Calculated properties

At the MS2 level, tetragonal Ca2TeH2 (space group I4/mmm, no. 139) (remark: doubtful: it includes the strain energy of another functional's geometry) shows a formation energy from the elements of -1.09 eV/atom.
At the BEEF-vdW level, tetragonal GaHf4Si (space group I422, no. 97) shows a N(E) within ~0.2 eV of E_F of 0.669 states/eV per atom.
At the r²SCAN level, hexagonal AlGa2N3 (space group P6_3mc, no. 186) (remark: without LO-TO splitting) shows a highest optical phonon frequency at Γ of 826 cm-1.
According to MACE-MPA-0 (machine-learned potential), cubic TaAlCaSrO6 (space group F-43m, no. 216) has a formation energy from the elements of -3.21 eV/atom.